When V segregated at the Σ3 (112)[1-10] symmetric tilt grain boundary in fcc Cu (solute on a boundary-plane Cu site, areal density one per 0.63 nm²) is calculated with r²SCAN (remark: this method missed its lab check), the E_seg relative to a substitutional site in bulk Cu (negative if bound) is 0.03 eV.
We ran RPBE//r2SCAN+rVV10 on the reaction WF5* → WF4* + F* (further dissociation; following WF6 → WF5* + F*; the grafted W is bonded to three Rh of the surface) on bare Rh(111) (0.99 nm² cell) (remark: not checked against measurements; its electronic state is in doubt; r2SCAN+rVV10's magnetism here may be an artefact) and found that its ΔE_rxn is 0.08 eV.
When interstitial Ag in orthorhombic Sb2Se3 in Pnma is calculated with DD-RSH-CAM, the minimum Ag–Se interatomic distance in charge state +3 is 2.55 Å, the minimum Ag–Se interatomic distance in charge state +1 is 2.52 Å and the minimum Ag–Se interatomic distance in charge state -1 is 2.64 Å.
We ran HSE on interstitial H near the Ge(001)/SiO2 interface (depth of 2.4 Å in amorphous SiO2 from interface 2, 1 O neighbor(s) in charge state +1, 1 H neighbor(s) in charge state -1) (remark: one site in one model; one charge is only metastable; the defect moves or rebonds away from this site; its depth differs with its charge; this method missed its lab check; includes rebonding) and found that its configuration coordinate displacement ΔQ for the +1/0 transition is 7.2 amu^½ Å.